First-principles data

According to r²SCAN, Al(TeO$_{3}$)F (P2$_{1}$/c) has a distance to the next valence band of 0.00 eV.
According to r²SCAN, Ba$_{2}$Au$_{3}$InGe$_{4}$ (P$\bar{4}$m2) has an electrons per atom (filled shells, In 5p) of 2.1, a band centre from the Fermi level (filled shells, In 5p) of -4.23 eV, an electrons per atom (filled shells, Ge 4s) of 1.6, a band centre from the Fermi level (filled shells, Ge 4s) of -8.30 eV, an electrons per atom (filled shells, Ge 4p) of 3.2 and a band centre from the Fermi level (filled shells, Ge 4p) of -2.96 eV.
According to HSE, Rh2SbAs (Pmn21) has a calculated band gap with spin-orbit coupling of 0.00 eV.
According to r²SCAN, Pt$_{5}$Sn$_{2}$ (P4/mmm) has a unscreened plasma energy of free electrons of 3.02 eV, a least unscreened plasma energy over polarisations of 2.88 eV, a lowest plasmon of 20.04 eV, a plasmonic quality −ε1/ε2 at 633 nm of 0.20, a sunlight absorbed by an opaque piece of 37 % and a daylight through a 10 nm film of 17 %.
According to HSE, K$_{3}$Nd(PO$_{4}$)$_{2}$ (P2$_{1}$/m) (remark: 4f levels left out) has a calculated least direct gap of 6.75 eV.
At the r2SCAN+U level, Ca$_{2}$FeNb$_{2}$O$_{8}$ (C2/c) shows an electron density of states mass of 5.1 m_e, an effective density of conduction states at 300 K of 2.9e+20 per cm³, a distance to the next conduction band of its spin of 0.00 eV, a distance to the conduction bottom of the other spin of 0.13 eV, a hole mass of 27 m_e and a hole density of states mass of 9.1 m_e.
According to r²SCAN, RuO$_{2}$F (Pnna) has a mean spins with what they induce (Ru) of 2.18 μB.
According to r2SCAN+rVV10, C17H16O3S (P-1) has a nearest neighbours (C–H) of 1.08 Å, a nearest neighbours (C–O) of 1.36 Å, a nearest neighbours (C–C) of 1.37 Å and a nearest neighbours (O–S) of 1.44 Å.